| crystal | space group | system | functional | remark | result | experimental value |
|---|---|---|---|---|---|---|
| hexagonal Y3Zr2Sn3(10-10) surface | P63/mcm | - | r²SCAN | - | E_vac − E_F 3.22 eV | - |
| β-TeO2 | - | Sb-for-Te substitution | r2SCAN+rVV10, against HSE06's band edges | relaxed again to a volume 8% smaller than its try's | donor ionization energy ΔE_D from the conduction band edge 2.21 eV; depth of the impurity acceptor level above the top of the valence band 1.22 eV; depth of the defect's deepest level from the nearer band edge 1.22 eV | - |
| monoclinic K2HgCdF6 | P21/c | - | r²SCAN | - | optical dielectric constant calculated with r2SCAN 2.44 | - |
| triclinic Cs4Bi2O5 | P-1 | - | r2SCAN+rVV10 | - | shear modulus μ 11 GPa; elastic modulus 29 GPa | - |
| orthorhombic Sr20Ge11 | Amm2 | - | r²SCAN | - | K_0 31 GPa | - |
| monoclinic La2TeO6 | P21 | - | r²SCAN | - | K_0 113 GPa | - |
| cubic WGa4(1 1 0) surface | Im-3m | - | r²SCAN | on (110), O next to W, H to Ga | dissociative adsorption barrier of gas-phase H2O (r2SCAN) 0.14 eV; r2SCAN activation energy for dissociation of adsorbed H2O 0.59 eV; energy of the H2O dissociation transition state with the r2SCAN functional 0.14 eV | - |
| triclinic KNa(HNO3)4(NO3)2 | P1 | - | r2SCAN+rVV10 | - | enthalpy of formation -0.68 eV per atom | - |
| rhombohedral Ba3In(BO3)3 | R-3 | - | HSE06 | - | theoretical lowest direct bandgap 5.61 eV; theoretical band gap including spin-orbit coupling 5.44 eV; mass per unit volume 5.26 g/cc; ΔE vs. competing phases -19 meV atom⁻¹ | - |
| orthorhombic Cs4In3AlSi2P8 | P222 | - | r2SCAN+rVV10 | - | mass per unit volume 4.01 g/cc; ΔE vs. competing phases 4 meV atom⁻¹; cohesive energy per atom 3.48 eV per atom | - |
| cubic Hf27Os26Cu | Pm-3m | no spin | r²SCAN | - | mass per unit volume 17.70 g/cc; cohesive energy per atom 7.91 eV per atom; Fermi-level density of states 0.205 per eV per atom | - |
| NiAs-type AlAs | P63/mmc | (11-22) surface | r²SCAN | - | surface energy 0.63 J m⁻² | - |
| arsenopyrite-type RuSbS | - | - | r²SCAN | - | optical dielectric constant calculated with r2SCAN 18.11 | - |
| delafossite AgAlO2 | R-3m | - | HSE06 | - | theoretical lowest direct bandgap 4.15 eV | - |
| trigonal LaInAs2 | P3m1 | - | r2SCAN+rVV10 | - | shear modulus μ 18 GPa; elastic modulus 50 GPa | - |
| Rb2Co3Ga13 | Amm2 | - | r2SCAN+rVV10 | - | V/N 19.3 Å3/atom | - |
| tetragonal HfGeTe | P4/nmm | - | r2SCAN+rVV10 | - | net spin moment 0.00 Bohr magnetons per atom | - |
| hexagonal Mg3Ag | P63/mmc | - | r²SCAN | - | net spin moment 0.00 Bohr magnetons per atom | - |
| orthorhombic Ni3Ga2GeSi3(1 0 1) surface | Pmmn | no spin | r²SCAN | - | E_vac − E_F 4.79 eV | - |
| NiCu2Sn3 | P63/mmc | - | LDA | - | theoretical E_g 0.00 eV | - |
| cubic AcAs | Fm-3m | - | r²SCAN | - | enthalpy of formation -1.78 eV per atom | - |
| Sc2Pt2SnTe | P-4m2 | (201) surface | r2SCAN+rVV10 | may be polar | surface energy 1.53 J m⁻² | - |
| monoclinic Cs5RbPtTe2 | Pm | - | HSE06 | - | theoretical lowest direct bandgap 2.84 eV | - |
| Ag2Te2Se | R-3m | (11-2) surface | r2SCAN+rVV10 | - | surface energy 0.44 J m⁻² | - |
| tetragonal GeAs | - | - | r²SCAN | - | mass per unit volume 6.01 g/cc; ΔE vs. competing phases 149 meV atom⁻¹; cohesive energy per atom 3.29 eV per atom; Fermi-level density of states 0.24 per eV per atom | density = 6.1 g/cm³ (tetragonal high-pressure phase (distorted NaCl), quenched, X-ray density) |
| hexagonal CsPt4InSn4 | P-6m2 | - | r2SCAN+rVV10 | - | K_0 69 GPa | - |
| tetragonal CaPd2Ga2 | I4/mmm | - | GGA-PBEsol | - | K_0 91 GPa | - |
| orthorhombic Na3Sr2TaO6 | Fddd | - | r²SCAN | - | net spin moment 0.00 Bohr magnetons per atom | - |
| rhombohedral NdCuO3(11-20) surface | R-3c | - | r²SCAN | - | surface energy 1.30 J m⁻² | - |
| tetragonal spinel CuCr2O4 | - | start: r²SCAN+U | spin-polarised G0W0@r2SCAN+U | - | lowest empty d level relative to the conduction band minimum (G0W0 on top of r²SCAN+U) 0.00 eV | - |
| rhombohedral ordered GeTe0.5Se0.5 | R3m | - | r²SCAN | - | V/N 25.8 Å3/atom | - |
| monoclinic Nb32Ge15B | Cm | - | r²SCAN | - | K_0 189 GPa | - |